First-principles data

Within RPBE//rev-vdW-DF2, the elementary step CH4* + * → CH3* + H* on Rh(100) (remark: not checked against measurements) is found to have a ΔE_rxn (species adsorbed separately) of 0.28 eV. nitrogen on the oxygen site with added hydrogen near the interface of a-HfO2 on a-In2O3 (depth in a-In2O3 = 0.6 Å, relative to interface 1) was studied in DFT-r2SCAN (remark: one site in one model; includes a wider rearrangement of the stack; the passivant doesn't stay bonded at the defect; its depth differs with its charge; not checked against measurements), where its binding energy with respect to atomic H (positive = exothermic binding), q = +1 → +1 equals 4.33 eV. SiH3CH3* → SiH2CH3* + H*, Co/Si-terminated CoSi(100), 2.6 acac nm⁻² precoverage (1.56 nm² cell, acac: acetylacetonate) was studied in RPBE//rev-vdW-DF2 (remark: it binds differently on the clean surface; the clean surface's cell may differ in width; the top lies below the separated reactants or products), where its change in apparent activation energy relative to the clean surface, both measured from the gas phase equals 0.67 eV. Within PBE0-D3(BJ)/SMD//B3LYP-D4, H3O⁺-driven hydrolytic Si–C bond breaking in aqueous solution for Si(OH)3–C2H5, a cluster model of an unexposed or plasma-treated low-k film (dissociative reaction path, 1 M etchant, 3 added explicit waters) (remark: this method missed its lab check; probably too high, as the hydronium must stay beside the bond) is found to have a ΔG of the reactant complex vs. separated reactants (25 °C) of 21.0 kJ mol⁻¹, a Gibbs energy of the first transition state relative to the separated reactants (Si-C breaks and H transfer, 25 °C) of 161.9 kJ/mol, a free energy of the bond-cleaved intermediate (no replacement group bound) with respect to the isolated reactants at 25 °C of 122.8 kJ mol⁻¹ and a Gibbs free energy of the product complex relative to the separated reactants at 25 °C of -55.6 kJ mol⁻¹. Within LAK on r2SCAN+rVV10 geometries, F-doped 2H-MoTe2 (P63/mmc, 6.25% of Te sites substituted, 1.6×10²¹ cm⁻³) (layered bulk, q = 0 dopants in a periodic supercell, cell fixed at the host r2SCAN+rVV10 lattice, dopant site 3m, spin-orbit coupling not included) (remark: not checked against measurements; another form is close in energy, and other methods may prefer it) is found to have a theoretical centre of gravity of the majority-spin impurity band in the band gap above the top of the valence band of 0.44 eV, a theoretical onset of the in-gap majority-spin impurity band (VBM set to zero) of -0.01 eV, a theoretical E_top − E_VBM of the majority-spin in-gap impurity band of 0.87 eV, an electron occupancy of the in-gap impurity band in the majority-spin channel of 50 %, a F contribution to the majority-spin impurity band in the band gap of 0.0 % and a fraction of the majority-spin in-gap impurity band localized on the nearest neighbors of F of 69 %. gaseous Pd(allyl)(OH) (name: (allyl)(hydroxo)palladium) was studied in G0W0@ωB97X-D3(BJ)//ωB97X-D3(BJ) (remark: not checked against measurements), where its binding energy of the occupied level numbered 13 from the HOMO, degenerate sets counted once equals 17.4 eV, its binding energy of the occupied level numbered 14 from the HOMO, degenerate sets counted once equals 19.7 eV, its binding energy of the occupied level numbered 15 from the HOMO, degenerate sets counted once equals 22.7 eV, its binding energy of the occupied level numbered 16 from the HOMO, degenerate sets counted once equals 26.3 eV and its binding energy of the occupied level numbered 17 from the HOMO, degenerate sets counted once equals 28.1 eV. Within DFT-PBEsol, a Cu(Sn) center in rutile tin dioxide (-1 charge state with 2 unpaired e⁻) is found to have a minimum principal value of the onsite force-constant tensor Φii of the copper atom of 11.8 eV/Å², a middle eigenvalue of the on-site force-constant matrix of Cu of 12.2 eV/Å² and a largest eigenvalue of the on-site force-constant matrix of Cu of 17.8 eV/Å². diffusion of Al along the Cu(111)–W(110) coincidence boundary (domain matching at 10:8 surface unit cells, 5.3° twist, W carrying strains of -0.3% and -2.3%) was studied in RPBE (remark: the same calculation in r2SCAN missed its lab check; an idealized interface), where its segregation energy, E_seg, with respect to the most stable bulk site in Cu (negative for attraction) equals -0.23 eV. An O atom (bonded to 1 In, 1 Ga and 1 Zn; 3.65 Å from the defect) at interstitial H (charge +1; as a hydroxyl; nearest metals Ga at 2.4 Å, Ga at 2.6 Å, Ga at 2.8 Å, In at 3.1 Å and Zn at 3.1 Å) in amorphous oxide with a metal composition of In:Ga:Zn = 2:1:1 was studied in LAK on r2SCAN geometries (remark: such values missed their lab check; a learned potential made the glass), where its ¹⁷O quadrupole coupling C_Q (eQV_zz/h) equals 5.10 MHz. an La-decorated O vacancy (2 La for 2 adjacent Hf) near the interface of m-HfO2(001) on a-SiO2 (m-HfO2 side of interface 1, defect-interface separation 0.2 Å) was studied in HISS (remark: one site in one model; a metastable level in HSE06; the defect moves or rebonds away from this site; the same calculation in HSE06 missed its lab check), where its Et − EV (0/-1, m-HfO2) equals 6.50 eV. A Si(i) center in 4H-silicon carbide (4H phase, S = 1/2 center with net charge +1 e, local symmetry close to C1) was studied in r2SCAN on HSE06 geometries (remark: this charge is never the stable one; probably depends on the cell's size; sensitive to the k-mesh), where its total carbon spin population equals 0.26 electrons and its total silicon spin population equals 0.74 electrons. Within DFT-r2SCAN, an extra F atom in amorphous Ta4N (in one cell, at the most stable site, with nearby atoms Ta 2.21, Ta 2.23, Ta 2.49, Ta 2.55 Å away) (remark: a most stable site has a host atom moved to another place, and a lower one may have been missed; a learned potential made the glass) is found to have a net Bader charge of the fluorine atom of -0.84 e, an est. partial vol. of F of 7.5 Å3 and a greatest distance moved by a host atom (one of the nitrogen atoms) of 3.05 Å. Within TASK on r2SCAN geometries, InGaZnO4 (R3m) with W on 6.25% of the Zn sites (7.7×10²⁰ cm⁻³) (crystal with Ga and Zn in separate layers, periodic array of neutral dopants, at the undoped r2SCAN lattice, site symmetry 3m, no spin-orbit coupling) (remark: not checked against measurements) is found to have a centroid of the lowest minority-spin W d-derived conduction-band level above the VBM of 5.05 eV, an E_min(W d, minority spin, CB) − E_VBM of 4.98 eV, a lowest minority-spin W d CB resonance, upper edge above Ev of 5.11 eV, an occupancy of the lowest W d level in the conduction band, minority spin of 0.0 % and a share on W of the lowest minority-spin W d level in the conduction band of 68 %. A Ga atom (bonded to 4 O; 3.27 Å from the defect) at an O vacancy holding one H (charge -1; as H on metal; the missing O was bonded to 4 In; nearest metals In at 2.0 Å, In at 2.2 Å, In at 2.4 Å, In at 2.6 Å and Ga at 3.4 Å) in amorphous ternary oxide containing indium and gallium in a mole ratio of 2 to 1 was studied in DFT-r2SCAN (remark: not checked against measurements; a learned potential made the glass; it may ionize in a larger cell; metals trap two of the electrons, and in HSE06 such forms are almost never as stable as charge +1; includes a lasting rearrangement of the glass; without the cell's charged background, about 0.2 eV higher per unit of positive charge; with the core hole its sign may differ), where its initial-state Ga 1s core-level shift (CLS) from the mean Ga binding energy in the defect-free film equals -0.03 eV and its initial-state chemical shift of the Ga 1s XPS binding energy from the same atom's defect-free value equals 0.15 eV. Within binary-encounter-Bethe (BEB) theory on G0W0 levels//ωB97X-D3(BJ), gaseous NbO(OMe)3 (name: trimethoxooxoniobium) (remark: not checked against measurements) is found to have a total ionization cross section at an incident electron energy of 12 eV of 0.468 Å², a total ionization cross section at an incident electron energy of 15 eV of 2.31 Å², a total ionization cross section at an incident electron energy of 20 eV of 6.55 Å², a total ionization cross section at an incident electron energy of 30 eV of 12.9 Å², a total ionization cross section at an incident electron energy of 50 eV of 18.7 Å² and a total ionization cross section at an incident electron energy of 70 eV of 20.4 Å². A free-standing 1.14 nm thick (110) film of TiSi2 (Cmcm) (20 atomic layers, both faces Si-terminated and cut 0.40 Å above the next Si layer) was studied in PBEsol on rescaled r2SCAN geometries (remark: not checked against measurements), where its energy per atom relative to the bulk crystal at 0 K (excess atoms referenced to diamond-structure Si) equals 0.289 eV per atom and its excess energy per unit nominal surface area at 0 K with diamond-structure silicon as the reference for surplus atoms equals 1.88 J/m^2. Within DFT-r2SCAN, interstitial argon diffusion in ditantalum nitride (P-31m) (highest-energy transition state of (001) in-plane migration, Ar with 6 Ta and 4 N neighbors) is found to have a closest Ar-Ta contact of 2.39 Å, a closest Ar-N contact of 2.58 Å, a distance between the Ar atom and the closest Ta site of the perfect lattice of 1.98 Å and an Ar hop length of 1.51 Å. Within DFT-HSE06, an O vacancy near the Al2O3/In-terminated InP(001) interface (0.7 Å into the amorphous Al2O3 from interface 2, the lower cation-terminated (001) face of InP against Al2O3, at a site bonded to 2 Al + 1 In) (remark: one site in one model; this method missed its lab check) is found to have an isotropic Al-27 hyperfine coupling constant of the atom with the largest spin density, charge state +1 of 252.4 MHz. Within HSE06 ΔSCF on r2SCAN+rVV10 geometries, a C atom (in C5H7CuO2; bonded to H and 2 C) of the adsorbed product of the step O-H* + Cu(acac)2 → O-Cu(acac)* + Hacac on OH-terminated α-cristobalite SiO2(101) bearing 4.9 single Si–OH groups per square nanometer (θ = 0.61 nm⁻²) (remark: not checked against measurements; the product may have lower forms) is found to have a shift in C 1s core ionisation energy relative to carbon attached to 4 H in CH4 gas of -0.59 eV. Within r2SCAN on HSE06 geometries, the O(i)-La(Al) associate in corundum (alumina) (charge +2, spin 1, about C1 symmetry, nucleus: O with 3 Al at 1.88 to 2.01 Å and 1 O at 2.10 Å, with the most spin) (remark: in a test radical the isotropic part was over 25% off the all-electron value) is found to have a ¹⁷O A_iso of -41.1 MHz and a ¹⁷O anisotropic HFCC A_aniso (A∥ = A_iso + 2A_aniso) of -41.4 MHz. The band of the bend of OH bonded to two Hf (the highest in wavenumber of 4 such; one mode per cell) at the reacting site before the step O-H* + HfCl4 → O-HfCl3* + HCl on HfO2 (amorphous, surface OH: 6.7 nm⁻²) (computational cell 1.2 nm² in area) was studied in DFT-PBEsol (remark: not checked against measurements; one small patch, and a learned potential made the glass), where its IR intensity per cell with the field normal to the surface equals 9.8 km/mol. An O atom (bonded to 4 In; 3.64 Å from the defect) at an O vacancy (charge +2; the missing O was bonded to 4 In; nearest metals In at 2.1 Å, In at 2.1 Å, In at 2.6 Å, In at 3.0 Å and In at 3.5 Å) in amorphous In2O3 (a-In2O3) was studied in DFT-r2SCAN (remark: not checked against measurements; a learned potential made the glass; without the cell's charged background, about 0.2 eV higher per unit of positive charge; with the core hole its sign may differ), where its initial-state O 1s core-level shift (CLS) from the mean O binding energy in the defect-free film equals -0.08 eV and its initial-state chemical shift of the O 1s XPS binding energy from the same atom's defect-free value equals 0.07 eV. gaseous TiI2 (name: titanium diiodide) was studied in binary-encounter-Bethe (BEB) theory on G0W0 levels//ωB97X-D3(BJ) (remark: not checked against measurements), where its total ionization cross section at an incident electron energy of 70 eV equals 14.9 Å², its total ionization cross section at an incident electron energy of 100 eV equals 13.7 Å², its total ionization cross section at an incident electron energy of 200 eV equals 10.1 Å², its total ionization cross section at an incident electron energy of 500 eV equals 5.66 Å² and its total ionization cross section at an incident electron energy of 1000 eV equals 3.37 Å². Within r2SCAN+rVV10, HCOOH on GaN(0001) with the top Ga atoms 75% OH- and 25% H2O-covered (adsorbed without dissociation, 0.95/nm²) (remark: the slab has an unscreened polarization field; the surface is metastable, as it has a lower form) is found to have a surface preparation energy (distortion to the adsorption geometry) of 0.36 eV, a deformation energy of the adsorbate of 0.18 eV, an adsorbate-surface interaction energy E_int at the adsorbed geometry of -1.37 eV, an Ec^nl contribution to E_ads of -0.16 eV, a ΔE_ZPE on adsorption of 0.03 eV and a highest harmonic wavenumber of the adsorbate of 3027 cm^-1. a parallel bilayer of MgBr2 midway between AbC AbC and AbC BcA stacking (sites lettered from the bottom, anions in capitals) was studied in rev-vdW-DF2 (remark: not checked against measurements; sensitive to the choice of valence shells), where its E − E(AbC AbC) equals 11.95 meV per unit cell and its vdW gap d_vdW (atomic plane to atomic plane) equals 3.367 Å. Within harmonic transition-state theory on r2SCAN+rVV10//rev-vdW-DF2, the reaction N2H4* → NH2NH* + H* on Mo(321) precovered with 1.8 acac per nm² (1.67 nm² cell, acac: acetylacetonate) (remark: the same calculation in rev-vdW-DF2 missed its lab check on clean surfaces' barriers; the layer has a lower arrangement that the search missed) is found to have a log10(kf/s⁻¹) at 200 °C of 8.8, a log10(kf/s⁻¹) at 300 °C of 9.5, a log10(kf/s⁻¹) at 400 °C of 10.0 and a log10 of the reverse rate coefficient in s⁻¹ per surface site at 300 °C, for unit coverages of the reacting species of -3.9. Within BEEF-vdW + harmonic transition-state theory on rescaled rev-vdW-DF2 geometries and vibrations, inward diffusion of P at the Cu(100) surface (1.7 P atoms/nm², from its most stable site on the surface to that 2.15 to 4.3 Å deep) (remark: not checked against measurements; the saddle leads to a state with a displaced host atom) is found to have a log₁₀ rate constant (s⁻¹) at 200 °C of -17.8, a log₁₀ rate constant (s⁻¹) at 300 °C of -12.5 and a log₁₀ rate constant (s⁻¹) at 400 °C of -8.8. Within PBEsol on HSE06 geometries, an Os(Al) center in aluminum nitride (charge +2, spin 1/2, about Cs symmetry, nucleus: Al with 4 N at 1.86 to 1.95 Å, 3.24 Å from the atom with the most spin, mean of 2 alike) is found to have an aluminum-27 nuclear quadrupole coupling eQV_zz/h of 6.79 MHz and a site spin magnetisation (Voronoi-cell integration) of 0.005 electrons. A C atom (in C2H5OZn; bonded to 3 H and C) of the adsorbed product of the step O-ZnEt* + N2O → O-Zn(OEt)* + N2 (earlier: ZnEt2 binds at O-H and loses Et as C2H6) on (0001) face of wurtzite-structure ZnO after hydroxylation, carrying 5.6 OH bridges per nm² (θ = 0.92 nm⁻²) was studied in r2SCAN on r2SCAN+rVV10 geometries (remark: the slab has an unscreened polarization field; the product may have lower forms), where its initial-state Bader charge of C (no core hole) equals -0.02 e, its C Bader charge (core-hole state, incl. hole charge) equals -1.10 e and its screening electrons gained by the adsorbate with the core hole (Bader count, which overstates charge transfer) equals 0.14. Within LAK on r2SCAN geometries, an O atom (bonded to 3 In and 1 Zn; 2.77 Å from the defect) at an O vacancy (charge +2; the missing O was bonded to 1 In and 2 Zn; nearest metals Zn at 2.0 Å, In at 2.2 Å, Zn at 2.4 Å, Ga at 2.7 Å and Ga at 2.7 Å) in amorphous InGaZnO4 (a-InGaZnO4) (remark: such values missed their lab check; a learned potential made the glass) is found to have a ¹⁷O quadrupole coupling C_Q (eQV_zz/h) of 3.51 MHz. a perovskite SrTiO3/CaTiO3 (001) superlattice (1 and 3 cation planes in turn, stress-free, space group Pmc21) was studied in r2SCAN+rVV10 (remark: not checked against measurements), where its maximum displacement of oxygen atoms from their ideal sites equals 0.45 Å. the wet-etch step in which aqueous F⁻ breaks the Ge-H bond of the germanium model cluster GeH(GeH3)F-H (3 additional explicit water molecules, 1 M etchant, associative mechanism) was studied in ωB97M-V/C-PCM//B3LYP-D4 (remark: this method missed its lab check), where its ΔG of the adduct intermediate with respect to the separate reactants at 25 °C equals 9.4 kJ mol⁻¹ and its Gibbs free energy of the product complex relative to the separated reactants at 25 °C equals -12.5 kJ mol⁻¹.